DFT results

| Formula | System | Theory | Remark | Result |
|---|---|---|---|---|
| hydroxylated wurtzite ZnO(0001) (5.6 bridging OH/nm²) | Al atom (in C2H6Al; bonded to 2 C, and to 2 O of the surface) of reacted AlMe3 (split into C2H6Al (on O) and CH3 (on Zn)), adsorbate coverage of 0.92 per nm² | r2SCAN ΔSCF on r2SCAN+rVV10 geometries | not checked against measurements; the slab has an unscreened polarization field; other products may be lower | Al 2p3/2 core-level shift vs. Al bonded to 3 C in gas-phase Al(CH3)3 -3.23 eV; ground-state (initial-state) contribution to the Al 2p3/2 binding-energy shift relative to Al bonded to 3 C in gaseous AlMe3 -2.00 eV; final-state term of the Al 2p3/2 CLS (total minus initial-state part) relative to Al bonded to 3 C in gaseous AlMe3 -1.23 eV |
| boron adatom on a free-standing trigonal-prismatic (2H) MoTe2 monolayer | - | HSE06 | the same atoms are lower as another defect; such values missed their lab check | (1+/0) donor level above the valence band 0.70 eV; (1+/0) donor level below the conduction band 0.87 eV; ε(+1/0) vs. vacuum -4.51 eV; (0/1-) acceptor level above the valence band 1.42 eV; (0/1-) acceptor level below the conduction band 0.15 eV; ε(0/-1) vs. vacuum -3.80 eV |